pair of neutral Ge and La atoms in vacuum, lowest-energy electronic state found
functional: scalar-relativistic r2SCAN
energy of the next electron configuration found above the lowest (1.4 Å apart): 0.07 eV
energy of the next electron configuration found above the lowest (1.5 Å apart): 0.20 eV
energy of the next electron configuration found above the lowest (1.6 Å apart): 0.37 eV
energy of the next electron configuration found above the lowest (1.8 Å apart): 0.64 eV
energy of the next electron configuration found above the lowest (2.2 Å apart): 0.76 eV
energy of the next electron configuration found above the lowest (2.4 Å apart): 0.34 eV

pair of neutral Te and Hf atoms in vacuum, lowest-energy electronic state found
functional: scalar-relativistic r2SCAN
energy of the next electron configuration found above the lowest (0.4 Å apart): 0.08 eV
energy of the next electron configuration found above the lowest (0.5 Å apart): 0.28 eV
energy of the next electron configuration found above the lowest (1 Å apart): 0.33 eV
energy of the next electron configuration found above the lowest (1.1 Å apart): 0.38 eV
energy of the next electron configuration found above the lowest (1.2 Å apart): 0.05 eV
energy of the next electron configuration found above the lowest (1.3 Å apart): 0.76 eV

pair of neutral Be and Cu atoms in vacuum, lowest-energy electronic state found
functional: scalar-relativistic r2SCAN
energy of the next electron configuration found above the lowest (0.4 Å apart): 0.32 eV
energy of the next electron configuration found above the lowest (0.45 Å apart): 0.34 eV
energy of the next electron configuration found above the lowest (0.5 Å apart): 0.33 eV
energy of the next electron configuration found above the lowest (0.6 Å apart): 0.06 eV
energy of the next electron configuration found above the lowest (0.7 Å apart): 0.73 eV
energy of the next electron configuration found above the lowest (0.8 Å apart): 0.22 eV

an isolated pair of neutral Sr and Tc atoms, lowest electronic state found
functional: scalar-relativistic r2SCAN
energy of the next electron configuration found above the lowest (1.8 Å apart): 0.41 eV
energy of the next electron configuration found above the lowest (2 Å apart): 0.51 eV
energy of the next electron configuration found above the lowest (2.2 Å apart): 0.66 eV
energy of the next electron configuration found above the lowest (2.4 Å apart): 0.46 eV

an isolated pair of neutral Ti and Ir atoms, lowest electronic state found
functional: scalar-relativistic r2SCAN
energy of the next electron configuration found above the lowest (0.35 Å apart): 0.02 eV
energy of the next electron configuration found above the lowest (0.45 Å apart): 0.13 eV
energy of the next electron configuration found above the lowest (0.5 Å apart): 0.12 eV
energy of the next electron configuration found above the lowest (0.7 Å apart): 0.92 eV
energy of the next electron configuration found above the lowest (0.8 Å apart): 0.87 eV
energy of the next electron configuration found above the lowest (0.9 Å apart): 0.85 eV

an isolated pair of neutral Ge and Pd atoms, lowest electronic state found
functional: scalar-relativistic r2SCAN
energy of the next electron configuration found above the lowest (0.5 Å apart): 0.78 eV
energy of the next electron configuration found above the lowest (0.6 Å apart): 0.95 eV
energy of the next electron configuration found above the lowest (0.7 Å apart): 0.95 eV
energy of the next electron configuration found above the lowest (0.8 Å apart): 0.95 eV
energy of the next electron configuration found above the lowest (0.9 Å apart): 0.70 eV
energy of the next electron configuration found above the lowest (1 Å apart): 0.74 eV

pair of neutral Li and K atoms in vacuum, lowest-energy electronic state found
functional: scalar-relativistic r2SCAN
energy of the next electron configuration found above the lowest (0.35 Å apart): 0.27 eV
energy of the next electron configuration found above the lowest (0.4 Å apart): 0.16 eV
energy of the next electron configuration found above the lowest (0.45 Å apart): 0.21 eV
energy of the next electron configuration found above the lowest (0.5 Å apart): 0.43 eV
energy of the next electron configuration found above the lowest (0.6 Å apart): 0.85 eV
energy of the next electron configuration found above the lowest (0.7 Å apart): 0.20 eV

an isolated pair of neutral Al and Ta atoms, lowest electronic state found
functional: scalar-relativistic r2SCAN
energy of the next electron configuration found above the lowest (1.2 Å apart): 0.17 eV
energy of the next electron configuration found above the lowest (1.3 Å apart): 0.29 eV
energy of the next electron configuration found above the lowest (1.4 Å apart): 0.65 eV
energy of the next electron configuration found above the lowest (1.5 Å apart): 0.98 eV
energy of the next electron configuration found above the lowest (1.6 Å apart): 0.68 eV
energy of the next electron configuration found above the lowest (1.8 Å apart): 0.13 eV

pair of neutral Be and Te atoms in vacuum, lowest-energy electronic state found
functional: scalar-relativistic r2SCAN
energy of the next electron configuration found above the lowest (2 Å apart): 0.78 eV

pair of neutral Br and La atoms in vacuum, lowest-energy electronic state found
functional: scalar-relativistic r2SCAN
energy of the next electron configuration found above the lowest (2 Å apart): 0.07 eV
energy of the next electron configuration found above the lowest (2.2 Å apart): 0.20 eV
energy of the next electron configuration found above the lowest (2.4 Å apart): 0.37 eV

pair of neutral Zn and Pt atoms in vacuum, lowest-energy electronic state found
functional: scalar-relativistic r2SCAN
energy of the next electron configuration found above the lowest (0.35 Å apart): 0.16 eV
energy of the next electron configuration found above the lowest (0.4 Å apart): 0.03 eV
energy of the next electron configuration found above the lowest (0.45 Å apart): 0.37 eV
energy of the next electron configuration found above the lowest (1.3 Å apart): 0.85 eV
energy of the next electron configuration found above the lowest (1.4 Å apart): 0.95 eV
energy of the next electron configuration found above the lowest (2 Å apart): 0.64 eV

pair of neutral P and La atoms in vacuum, lowest-energy electronic state found
functional: scalar-relativistic r2SCAN
energy of the next electron configuration found above the lowest (1.3 Å apart): 0.16 eV
energy of the next electron configuration found above the lowest (1.4 Å apart): 0.07 eV
energy of the next electron configuration found above the lowest (1.5 Å apart): 0.12 eV
energy of the next electron configuration found above the lowest (1.6 Å apart): 0.18 eV
energy of the next electron configuration found above the lowest (1.8 Å apart): 0.40 eV
energy of the next electron configuration found above the lowest (2 Å apart): 0.68 eV

pair of neutral P and Lu atoms in vacuum, lowest-energy electronic state found
functional: scalar-relativistic r2SCAN
energy of the next electron configuration found above the lowest (1.5 Å apart): 0.09 eV
energy of the next electron configuration found above the lowest (1.6 Å apart): 0.14 eV
energy of the next electron configuration found above the lowest (1.8 Å apart): 0.47 eV
energy of the next electron configuration found above the lowest (2 Å apart): 0.70 eV
energy of the next electron configuration found above the lowest (2.2 Å apart): 0.50 eV

pair of neutral Ca and Ta atoms in vacuum, lowest-energy electronic state found
functional: scalar-relativistic r2SCAN
energy of the next electron configuration found above the lowest (0.3 Å apart): 0.94 eV
energy of the next electron configuration found above the lowest (0.35 Å apart): 0.48 eV
energy of the next electron configuration found above the lowest (0.6 Å apart): 0.50 eV
energy of the next electron configuration found above the lowest (0.7 Å apart): 0.29 eV
energy of the next electron configuration found above the lowest (0.8 Å apart): 0.69 eV
energy of the next electron configuration found above the lowest (1 Å apart): 0.59 eV

an isolated pair of neutral Ni and In atoms, lowest electronic state found
functional: scalar-relativistic r2SCAN
energy of the next electron configuration found above the lowest (1.8 Å apart): 0.65 eV
energy of the next electron configuration found above the lowest (2 Å apart): 0.01 eV
energy of the next electron configuration found above the lowest (2.2 Å apart): 0.43 eV

pair of neutral B and Si atoms in vacuum, lowest-energy electronic state found
functional: scalar-relativistic r2SCAN
energy of the next electron configuration found above the lowest (0.25 Å apart): 0.16 eV
energy of the next electron configuration found above the lowest (0.3 Å apart): 0.16 eV
energy of the next electron configuration found above the lowest (0.35 Å apart): 0.51 eV
energy of the next electron configuration found above the lowest (1.1 Å apart): 0.70 eV
energy of the next electron configuration found above the lowest (1.2 Å apart): 0.06 eV
energy of the next electron configuration found above the lowest (1.3 Å apart): 0.76 eV

an isolated pair of neutral B and Rb atoms, lowest electronic state found
functional: scalar-relativistic r2SCAN
energy of the next electron configuration found above the lowest (2.4 Å apart): 0.37 eV

pair of neutral Al and Xe atoms in vacuum, lowest-energy electronic state found
functional: scalar-relativistic r2SCAN
energy of the next electron configuration found above the lowest (0.6 Å apart): 0.46 eV
energy of the next electron configuration found above the lowest (0.7 Å apart): 0.79 eV
energy of the next electron configuration found above the lowest (0.8 Å apart): 0.20 eV
energy of the next electron configuration found above the lowest (0.9 Å apart): 0.02 eV
energy of the next electron configuration found above the lowest (1 Å apart): 0.11 eV
energy of the next electron configuration found above the lowest (1.1 Å apart): 0.32 eV

pair of neutral Br and W atoms in vacuum, lowest-energy electronic state found
functional: scalar-relativistic r2SCAN
energy of the next electron configuration found above the lowest (1.8 Å apart): 0.13 eV
energy of the next electron configuration found above the lowest (2 Å apart): 0.60 eV
energy of the next electron configuration found above the lowest (2.2 Å apart): 0.97 eV

pair of neutral Ne and Pd atoms in vacuum, lowest-energy electronic state found
functional: scalar-relativistic r2SCAN
energy of the next electron configuration found above the lowest (0.2 Å apart): 0.57 eV
energy of the next electron configuration found above the lowest (0.25 Å apart): 0.26 eV
energy of the next electron configuration found above the lowest (0.3 Å apart): 0.40 eV
energy of the next electron configuration found above the lowest (0.35 Å apart): 0.64 eV
energy of the next electron configuration found above the lowest (2 Å apart): 0.90 eV
energy of the next electron configuration found above the lowest (2.2 Å apart): 0.83 eV

pair of neutral Zr and Ru atoms in vacuum, lowest-energy electronic state found
functional: scalar-relativistic r2SCAN
energy of the next electron configuration found above the lowest (1.3 Å apart): 0.61 eV
energy of the next electron configuration found above the lowest (1.4 Å apart): 0.60 eV
energy of the next electron configuration found above the lowest (1.5 Å apart): 0.65 eV
energy of the next electron configuration found above the lowest (1.6 Å apart): 0.75 eV

isolated neutral B–B diatomic system, lowest-energy electronic state found
functional: scalar-relativistic r2SCAN
energy of the next electron configuration found above the lowest (0.9 Å apart): 0.58 eV
energy of the next electron configuration found above the lowest (1 Å apart): 0.06 eV
energy of the next electron configuration found above the lowest (1.1 Å apart): 0.74 eV

an isolated pair of neutral Sr and Tl atoms, lowest electronic state found
functional: scalar-relativistic r2SCAN
energy of the next electron configuration found above the lowest (2.8 Å apart): 0.15 eV
energy of the next electron configuration found above the lowest (3 Å apart): 0.13 eV

an isolated pair of neutral Ru and Ag atoms, lowest electronic state found
functional: scalar-relativistic r2SCAN
energy of the next electron configuration found above the lowest (1.8 Å apart): 0.03 eV
energy of the next electron configuration found above the lowest (2 Å apart): 0.07 eV
energy of the next electron configuration found above the lowest (2.2 Å apart): 0.10 eV
energy of the next electron configuration found above the lowest (2.4 Å apart): 0.07 eV